First-principles data

GdErV₂O₈ (space group I4̄m2) (under +3.6% shear between [110] and [001]) was studied in PBE (remark: doubtful: the cells may be in different spin or electronic states, so their differences needn't come from the stated change), where its strain energy E_s equals -31.67 meV/atom.

Within PET-OMAD-S (machine-learned potential), VWN₂ (space group Imm2) ((010) in-plane biaxial strain of +2%, no out-of-plane cell relaxation) is found to have a strain energy E_s of 16.98 meV/atom and a ⟨σ_∥⟩ (tension positive) of 14.01 GPa.